Relaxed structures from a DFT study of Sn on In's site at the In core of the 90° Shockley partial in InP (F-43m)

They can include metastable forms and reference structures, such as a clean host or a free molecule. Learned potentials proposed many of the starting structures, and made any amorphous part.

The defect in the dipole's cell (In287P288Sn, charge -1), relaxed in r2SCAN with forces of up to 0.10 eV/Å left:
576
Lattice="20.4103 -20.5032 0.021 22.9027 20.5032 -0.0398 0 0 16.707" pbc="T T T"
P 16.279 -14.093 0.015
In 18.695 -13.241 0.013
P 11.418 -10.669 0.026
P 18.674 -10.678 0.009
In 21.087 -9.824 0.006
P 21.134 -7.265 0.005
In 8.954 -6.385 0.019
In 23.544 -6.4 0
In 30.696 -6.436 0.013
P 30.759 -3.884 -0.008
P 37.684 -3.912 -0.001
P 8.861 -3.824 0.02
In 3.978 -2.987 0.012
In 18.927 -2.984 -0.004
P 3.609 -0.437 0.025
P 36.879 2.934 0
P 7.939 3.042 0.004
In 39.286 3.846 -0.019
In 10.305 3.944 0.009
In 17.373 3.889 -0.006
P 17.443 6.435 0.004
P 24.599 6.418 -0.011
P 31.883 6.356 0.032
In 34.307 7.245 -0.003
In 12.67 7.278 -0.008
In 19.833 7.283 -0.007
In 27.023 7.26 -0.006
P 12.653 9.811 -0.011
P 19.842 9.835 -0.001
P 27.054 9.824 -0.009
In 15.05 10.643 0.028
In 22.239 10.693 -0.012
In 29.474 10.678 0.005
P 29.441 13.245 -0.014
P 22.188 13.251 -0.016
In 17.388 14.048 -0.006
In 24.591 14.104 -0.02
P 24.47 16.663 -0.035
In 19.631 17.502 -0.027
In 8.185 0.503 0.069
In 31.879 3.77 0.093
P 15.006 13.185 0.074
In 33.15 -3.053 0.233
In 14.484 0.608 0.153
P 33.896 -0.624 0.833
In 12.033 0.573 1.647
P 35.984 -0.583 1.814
In 12.677 -6.314 2.043
P 12.765 -3.735 1.96
P 30.018 -0.494 1.987
In 25.38 0.44 1.987
In 40.869 0.441 2.047
In 23.227 17.511 2.05
P 22.878 20.061 2.025
P 17.628 -17.51 2.099
In 20.032 -16.652 2.097
P 19.916 -14.096 2.096
P 27.083 -14.04 2.077
In 15.025 -13.269 2.104
In 22.318 -13.242 2.092
P 15.034 -10.684 2.096
P 22.287 -10.686 2.09
P 29.451 -10.661 2.083
In 31.864 -9.88 2.091
In 10.214 -9.773 2.118
In 17.461 -9.825 2.099
In 24.684 -9.82 2.089
P 17.515 -7.257 2.101
P 24.718 -7.268 2.086
P 31.849 -7.35 2.085
P 10.233 -7.183 2.106
In 19.942 -6.405 2.095
In 27.118 -6.42 2.08
P 27.218 -3.865 2.07
P 5.23 -3.82 2.111
P 20.094 -3.845 2.097
In 36.517 -3.082 2.103
In 22.52 -2.97 2.079
In 29.616 -3.032 2.075
In 7.649 -2.915 2.135
In 15.288 -2.925 2.064
P 15.875 -0.43 2.083
P 22.934 -0.43 2.056
In 4.778 0.435 2.136
In 18.259 0.42 2.094
P 4.386 2.98 2.08
P 11.427 3.045 2.075
P 18.504 2.977 2.082
P 25.706 2.988 2.056
In 35.552 3.703 2.094
In 28.168 3.813 2.061
In 6.732 3.925 2.068
In 13.795 3.944 2.065
In 20.899 3.853 2.079
P 35.509 6.311 2.073
P 21.005 6.41 2.082
P 28.243 6.386 2.075
P 13.847 6.478 2.092
In 30.679 7.232 2.124
In 9.063 7.309 2.052
In 16.254 7.268 2.092
In 23.408 7.277 2.08
P 16.249 9.811 2.109
P 23.437 9.838 2.08
P 30.705 9.818 2.093
In 18.638 10.672 2.088
In 25.849 10.694 2.079
P 18.585 13.222 2.088
P 25.814 13.257 2.072
In 20.971 14.09 2.073
In 28.229 14.12 2.079
P 20.843 16.643 2.057
In 34.231 -6.511 2.206
P 7.221 -0.375 2.233
P 33.037 2.871 2.229
P 34.168 -3.983 2.352
In 32.352 0.385 2.599
P 12.375 -0.461 3.958
In 28.822 0.422 4.031
In 37.151 0.414 3.99
P 30.642 -4.062 4.146
In 11.638 -2.915 4.112
P 26.43 -0.441 4.131
P 39.636 -0.438 4.091
P 14.933 2.975 4.133
In 39.288 3.839 4.145
In 24.505 3.851 4.149
In 10.259 3.974 4.145
P 10.258 6.507 4.137
P 24.437 16.643 4.144
In 19.651 17.529 4.142
P 21.222 -17.52 4.19
In 23.613 -16.656 4.19
P 16.28 -14.1 4.187
P 23.506 -14.104 4.184
In 18.697 -13.247 4.184
In 25.894 -13.237 4.183
P 11.421 -10.685 4.196
P 18.678 -10.685 4.182
P 25.854 -10.69 4.179
In 28.249 -9.855 4.174
In 13.834 -9.777 4.18
In 21.09 -9.831 4.18
P 21.138 -7.273 4.178
P 28.249 -7.32 4.172
P 13.862 -7.191 4.164
In 30.663 -6.578 4.177
In 16.31 -6.369 4.187
In 23.543 -6.404 4.174
In 9.028 -6.248 4.194
P 37.708 -3.89 4.196
P 16.43 -3.804 4.194
P 23.68 -3.849 4.167
P 9.063 -3.637 4.194
In 3.933 -2.997 4.184
In 18.897 -2.968 4.18
In 26.088 -2.987 4.158
P 3.527 -0.455 4.161
P 19.343 -0.434 4.226
In 1.125 0.431 4.154
In 14.766 0.404 4.205
In 21.776 0.435 4.17
P 29.356 2.944 4.174
P 22.083 2.986 4.162
P 36.864 2.967 4.168
P 7.878 3.114 4.151
In 17.323 3.835 4.164
P 31.878 6.346 4.233
P 17.413 6.392 4.179
P 24.615 6.416 4.16
In 34.31 7.226 4.165
In 12.661 7.303 4.175
In 19.808 7.254 4.17
In 27.037 7.273 4.159
P 12.647 9.837 4.174
P 19.828 9.809 4.173
P 27.08 9.845 4.161
In 15.057 10.628 4.204
In 22.224 10.677 4.168
In 29.502 10.723 4.172
P 15.027 13.162 4.247
P 22.173 13.234 4.163
P 29.509 13.308 4.159
In 17.392 14.063 4.181
In 24.574 14.088 4.157
In 8.376 0.595 4.341
In 31.861 3.759 4.313
In 32.938 -3.111 4.434
P 32.253 -0.634 5.074
In 10.843 0.6 5.647
P 30.178 -0.636 5.932
P 36.153 -0.481 6.145
In 29.587 -3.124 6.222
P 6.981 -0.439 6.25
In 40.846 0.432 6.176
In 25.336 0.456 6.244
P 11.435 3.044 6.187
In 20.894 3.84 6.248
In 28.131 3.849 6.237
In 13.827 3.864 6.23
P 13.84 6.417 6.241
In 9.061 7.303 6.231
In 23.406 7.263 6.248
In 25.845 10.675 6.249
P 25.801 13.236 6.243
In 28.215 14.093 6.239
P 20.838 16.648 6.236
In 23.224 17.516 6.233
P 22.873 20.066 6.208
P 17.606 -17.516 6.28
In 20.015 -16.659 6.279
P 19.904 -14.101 6.278
P 27.083 -14.059 6.28
In 15.068 -13.226 6.277
In 22.309 -13.249 6.275
P 15.051 -10.654 6.269
P 22.279 -10.692 6.273
P 29.45 -10.662 6.265
In 31.859 -9.863 6.285
In 10.217 -9.779 6.282
In 17.476 -9.816 6.269
In 24.677 -9.829 6.269
P 17.526 -7.255 6.263
P 24.707 -7.278 6.266
P 31.848 -7.329 6.289
P 10.232 -7.189 6.275
In 34.241 -6.51 6.35
In 19.95 -6.405 6.265
In 27.11 -6.448 6.267
In 12.673 -6.314 6.277
P 5.202 -3.854 6.259
P 27.19 -3.898 6.257
P 20.098 -3.849 6.26
P 12.745 -3.731 6.289
In 22.522 -2.977 6.257
In 36.508 -3.023 6.268
In 7.608 -2.93 6.253
In 15.25 -2.92 6.306
P 22.924 -0.437 6.264
In 4.617 0.427 6.272
In 18.131 0.43 6.315
P 4.378 2.983 6.26
P 18.488 2.975 6.257
P 25.684 3 6.25
In 35.64 3.837 6.282
In 6.743 3.898 6.254
P 21 6.401 6.256
P 28.232 6.412 6.256
P 35.556 6.403 6.259
In 16.237 7.251 6.268
In 30.667 7.256 6.299
P 16.243 9.797 6.29
P 23.433 9.824 6.253
P 30.7 9.834 6.267
In 18.635 10.656 6.261
P 18.589 13.205 6.26
In 20.969 14.092 6.251
P 34.19 -3.975 6.445
P 15.675 -0.386 6.429
P 33.22 2.934 6.407
In 33.83 0.44 6.788
P 10.545 -0.452 7.989
In 29.119 0.428 8.159
In 37.353 0.393 8.206
P 30.772 -3.874 8.346
P 37.688 -3.919 8.349
P 8.856 -3.829 8.348
P 23.689 -3.841 8.346
In 26.097 -2.96 8.336
In 11.273 -2.912 8.269
P 26.623 -0.435 8.252
P 39.756 -0.448 8.303
In 8.178 0.419 8.296
In 21.746 0.438 8.34
P 7.945 2.985 8.309
P 22.061 2.987 8.348
P 29.393 2.972 8.299
P 15.002 3.096 8.338
In 39.287 3.848 8.338
In 10.294 3.93 8.265
In 17.379 3.896 8.348
In 24.485 3.859 8.338
P 24.596 6.415 8.345
P 10.257 6.465 8.305
In 34.306 7.246 8.35
In 12.665 7.262 8.324
In 19.832 7.282 8.346
In 27.021 7.257 8.349
P 12.651 9.799 8.335
P 27.051 9.82 8.345
In 22.236 10.688 8.342
P 22.18 13.244 8.339
P 29.438 13.238 8.336
In 17.389 14.04 8.345
In 24.583 14.093 8.332
P 24.455 16.65 8.32
In 19.634 17.499 8.327
P 21.225 -17.52 8.37
In 23.614 -16.654 8.366
P 16.279 -14.091 8.372
P 23.515 -14.098 8.365
In 18.695 -13.24 8.368
In 25.899 -13.207 8.359
P 11.417 -10.669 8.378
P 18.673 -10.678 8.364
P 25.876 -10.66 8.359
In 13.839 -9.796 8.365
In 21.086 -9.825 8.36
In 28.28 -9.823 8.359
P 21.135 -7.266 8.358
P 28.301 -7.273 8.357
P 13.887 -7.22 8.352
In 8.951 -6.387 8.363
In 16.331 -6.399 8.358
In 23.544 -6.4 8.354
In 30.701 -6.43 8.367
P 16.478 -3.844 8.355
In 3.961 -3.001 8.354
In 18.924 -2.988 8.357
P 3.529 -0.46 8.387
P 19.334 -0.451 8.37
In 1.109 0.428 8.36
P 36.88 2.936 8.355
In 31.879 3.77 8.445
P 17.44 6.439 8.356
P 31.883 6.356 8.384
P 19.839 9.832 8.353
In 15.047 10.638 8.377
In 29.472 10.673 8.357
P 15.006 13.18 8.425
In 14.527 0.585 8.54
In 33.171 -3.063 8.594
P 33.917 -0.617 9.201
In 12.008 0.601 9.761
P 35.99 -0.604 10.135
P 12.731 -3.677 10.321
P 30.024 -0.493 10.332
In 25.384 0.442 10.337
P 11.452 3.057 10.328
P 27.099 -14.075 10.435
In 22.314 -13.24 10.449
P 22.285 -10.685 10.446
P 29.456 -10.697 10.441
In 31.861 -9.89 10.437
In 24.683 -9.82 10.445
P 31.846 -7.358 10.436
P 24.719 -7.268 10.44
In 19.942 -6.41 10.448
In 27.12 -6.42 10.438
In 12.665 -6.269 10.405
P 27.221 -3.865 10.422
In 22.521 -2.971 10.431
In 29.618 -3.03 10.428
In 15.269 -2.935 10.417
P 22.943 -0.433 10.407
In 4.723 0.428 10.442
In 40.855 0.441 10.418
P 4.409 2.978 10.43
P 18.483 2.979 10.448
P 25.707 2.989 10.411
In 35.545 3.707 10.444
In 20.884 3.849 10.441
In 28.169 3.815 10.415
In 6.772 3.887 10.366
In 13.815 3.957 10.403
P 35.507 6.314 10.426
P 20.998 6.406 10.438
P 28.244 6.387 10.429
P 13.847 6.486 10.433
In 9.086 7.265 10.41
In 16.254 7.272 10.446
In 23.402 7.272 10.435
P 23.432 9.832 10.434
P 30.706 9.82 10.446
In 18.638 10.671 10.443
In 25.844 10.684 10.433
P 18.583 13.22 10.444
P 25.805 13.246 10.425
In 20.97 14.088 10.429
In 28.22 14.1 10.428
P 20.839 16.642 10.416
In 23.224 17.508 10.407
P 22.862 20.058 10.411
P 17.626 -17.51 10.458
In 20.031 -16.651 10.458
P 19.913 -14.096 10.454
In 15.023 -13.268 10.461
P 15.033 -10.683 10.458
In 10.216 -9.769 10.469
In 17.46 -9.828 10.454
P 17.516 -7.261 10.458
P 10.234 -7.179 10.452
P 20.097 -3.852 10.45
P 5.213 -3.841 10.456
In 36.515 -3.108 10.454
In 7.645 -3.003 10.478
P 7.184 -0.453 10.464
P 15.832 -0.438 10.495
In 18.225 0.426 10.482
In 30.679 7.235 10.476
P 16.248 9.813 10.461
In 34.228 -6.524 10.559
P 33.035 2.873 10.582
P 34.165 -3.994 10.716
In 32.354 0.388 10.961
P 11.946 -0.249 12.25
P 39.597 -0.439 12.445
In 28.827 0.421 12.379
In 37.107 0.413 12.362
P 21.24 -17.521 12.543
In 23.631 -16.655 12.539
P 16.276 -14.104 12.542
P 23.51 -14.105 12.537
In 18.692 -13.248 12.539
In 25.9 -13.246 12.527
P 18.676 -10.687 12.537
P 25.858 -10.699 12.53
In 28.256 -9.871 12.526
In 13.828 -9.76 12.534
In 21.087 -9.832 12.534
P 21.138 -7.275 12.531
P 28.25 -7.334 12.525
P 13.855 -7.169 12.517
In 30.662 -6.585 12.53
In 16.31 -6.366 12.54
In 23.542 -6.403 12.525
In 9.029 -6.269 12.544
P 30.637 -4.068 12.499
P 16.427 -3.805 12.544
P 23.681 -3.849 12.518
P 9.066 -3.661 12.535
In 3.944 -3.006 12.538
In 18.896 -2.974 12.53
In 26.088 -2.985 12.508
In 11.608 -2.782 12.459
P 3.57 -0.455 12.528
P 26.435 -0.44 12.479
In 1.148 0.43 12.52
In 14.541 0.39 12.524
In 21.79 0.435 12.518
P 29.357 2.944 12.526
P 14.873 2.971 12.503
P 22.081 2.986 12.517
P 36.855 2.966 12.518
P 7.942 3.123 12.509
In 17.28 3.817 12.53
In 39.283 3.835 12.499
In 10.373 3.863 12.467
In 24.504 3.851 12.503
P 10.277 6.418 12.494
P 17.402 6.38 12.534
P 24.614 6.415 12.515
In 19.799 7.247 12.525
In 34.309 7.231 12.519
In 12.655 7.3 12.517
In 27.036 7.272 12.514
P 12.64 9.832 12.523
P 19.825 9.805 12.528
P 27.078 9.843 12.516
In 22.221 10.675 12.522
In 29.501 10.719 12.527
P 22.173 13.234 12.518
P 29.506 13.304 12.512
In 17.389 14.058 12.537
In 24.575 14.087 12.512
P 24.444 16.645 12.499
In 19.64 17.527 12.497
P 11.42 -10.679 12.55
P 37.7 -3.894 12.556
P 19.366 -0.446 12.569
In 8.023 0.632 12.555
P 31.878 6.351 12.586
In 15.054 10.62 12.557
P 15.024 13.155 12.602
In 31.86 3.765 12.665
In 32.93 -3.113 12.795
P 32.239 -0.635 13.429
P 30.165 -0.643 14.287
P 36.123 -0.483 14.514
In 40.835 0.43 14.527
P 17.61 -17.517 14.628
In 20.021 -16.663 14.629
P 19.904 -14.104 14.629
P 27.098 -14.059 14.624
In 15.065 -13.225 14.63
In 22.307 -13.25 14.626
P 15.05 -10.653 14.615
P 22.277 -10.693 14.624
P 29.458 -10.69 14.614
In 31.859 -9.868 14.639
In 10.221 -9.771 14.638
In 17.475 -9.815 14.623
In 24.674 -9.83 14.614
P 17.527 -7.255 14.615
P 24.704 -7.279 14.616
P 31.845 -7.335 14.642
P 10.237 -7.178 14.634
In 27.107 -6.451 14.614
In 19.95 -6.406 14.618
In 12.667 -6.263 14.62
P 20.1 -3.852 14.609
P 27.182 -3.901 14.607
P 5.221 -3.838 14.619
P 12.73 -3.664 14.624
In 29.578 -3.133 14.576
In 7.653 -2.987 14.601
In 22.524 -2.977 14.608
In 36.495 -3.023 14.627
P 7.153 -0.441 14.642
P 22.938 -0.439 14.61
In 4.707 0.432 14.615
In 18.122 0.413 14.629
In 25.348 0.456 14.595
P 4.41 2.982 14.606
P 18.477 2.965 14.607
P 25.688 3.001 14.601
P 11.423 3.058 14.623
In 20.882 3.839 14.599
In 28.135 3.849 14.589
In 35.632 3.834 14.637
In 6.767 3.907 14.638
In 13.812 3.936 14.604
P 20.998 6.4 14.609
P 28.234 6.413 14.61
P 35.554 6.401 14.612
P 13.842 6.47 14.599
In 9.089 7.27 14.579
In 16.25 7.264 14.625
In 23.404 7.265 14.601
P 16.247 9.807 14.646
P 23.435 9.827 14.606
P 30.703 9.839 14.622
In 18.639 10.663 14.616
In 25.848 10.681 14.603
P 18.591 13.212 14.617
P 25.809 13.245 14.597
In 20.972 14.098 14.604
In 28.224 14.101 14.594
P 20.841 16.654 14.588
In 23.228 17.52 14.587
P 22.876 20.07 14.561
In 34.237 -6.515 14.705
In 15.258 -2.893 14.653
P 15.664 -0.362 14.72
In 30.669 7.26 14.654
P 34.18 -3.982 14.801
Sn 12.097 0.555 14.825
P 33.212 2.937 14.757
In 33.789 0.438 15.157
In 29.121 0.426 16.517
P 10.509 -0.47 16.602
P 26.625 -0.435 16.609
In 37.336 0.386 16.577
P 21.233 -17.523 16.714
In 23.622 -16.658 16.717
P 23.517 -14.101 16.71
In 25.896 -13.2 16.702
P 25.874 -10.656 16.702
In 13.839 -9.794 16.708
In 28.278 -9.823 16.697
P 28.296 -7.275 16.703
P 13.888 -7.218 16.679
In 16.331 -6.392 16.706
P 16.48 -3.838 16.699
P 23.688 -3.841 16.7
In 26.097 -2.96 16.689
In 11.283 -2.934 16.666
P 19.351 -0.451 16.687
P 39.746 -0.448 16.651
In 1.16 0.428 16.694
In 21.757 0.439 16.68
P 22.067 2.988 16.691
P 29.393 2.971 16.653
P 14.986 3.117 16.693
In 24.489 3.86 16.688
P 10.264 6.474 16.683
